Simulation summary

We ran r²SCAN+rVV10 on Ge2S3 (No. 12) and found that its net magnetic moment μ is 0.00 μB/atom.